RuTe$_{2}$ (space group Pa-3, no. 205), oxygen dopant on a tellurium site, Δμ at the growth limit of lowest defect ΔH$_{f}$ / r2SCAN with HSE06 band edges (remark: further charges may be stable) / energy of formation for net charge +4 with the electron chemical potential at the VBM 1.48 eV / energy of formation for net charge +3 with the electron chemical potential at the VBM 1.62 eV / energy of formation for net charge +2 with the electron chemical potential at the VBM 1.88 eV / energy of formation for net charge +1 with the electron chemical potential at the VBM 2.24 eV / energy of formation for net charge 0 with the electron chemical potential at the VBM 2.50 eV
MoO3 (space group P63/m), self-trapped hole / r2SCAN / self-trapping energy 0.67 eV / level position above the VBM 1.80 eV / energy cost of the lattice distortion 1.13 eV
t-ZrO$_{2}$, interstitial platinum atom / HSE06 (remark: further charges may be stable) / (4+/5+) charge transition level above the VBM 1.12 eV / (4+/5+) charge transition level below the CBM 4.59 eV / (2+/4+) charge transition level above the VBM 2.52 eV / (2+/4+) charge transition level below the CBM 3.20 eV / (0/2+) charge transition level above the VBM 3.48 eV / (0/2+) charge transition level below the CBM 2.24 eV
alpha-Al$_{2}$O$_{3}$, magnesium dopant on an aluminum site / HSE06 (remark: further charges may be stable) / free-to-bound emission linewidth at 300 K (electron capture in charge state 0) 0.81 eV
NaBr·2H2O (space group P21/c), (010) surface, ending in H over O / r2SCAN+rVV10 / surface energy γ 0.29 J/m^2
PtNiCa(1 1 0) surface (space group Imma, no. 74), terminated by a half-occupied layer of NiPt over Ca / r2SCAN / E$_{vac}$ − E$_{F}$ 3.40 eV
ScCaS$_{2}$F(1 1 1) surface (space group P4/nmm, no. 129), terminated by Ca over S / r2SCAN / surface energy γ 0.58 J/m^2
RhZnF$_{5}$ (space group C2/c, no. 15), lithium dopant on a zinc site / HSE06 (remark: further charges may be stable) / (−/0) charge transition level above the VBM 0.81 eV / (−/0) charge transition level below the CBM 2.42 eV